DFT results

crystal  case  theory  Hirshfeld spin population on the PH₃ ligand
gaseous YCl3(PH3)⁻  doublet, anion of: trichloro(phosphine)yttrium  ωB97X-D3(BJ)  0.26